Within r²SCAN, a niobium substitutional on cadmium in rock salt CdSe (site fraction 1/16) is found to have an electronic density of states near the Fermi level (within about 0.4 eV) of 0.291 states/eV per atom.
The (100) facet of Cu2Ba2O3 [C2/m] (film thickness 19.4 Å) was studied in GGA-PBEsol, where its VBM depth below vacuum equals 3.45 eV.
ordered ScPd4ZnIn0.5Ga1.5 [Immm] was studied in MACE-MPA-0 (machine-learned potential) (remark: doubtful: it relaxed to a cell whose proportions differ from the given one's by over 8%), where its shear sound speed (polycrystalline) equals 1.827 km/s and its Debye temperature ΘD from the average sound velocity equals 244.3 K.
Within HSE03, the (010) facet of PbCl2-type EuCl2 (film thickness 6.6 Å) is found to have a VBM depth below vacuum of 5.62 eV.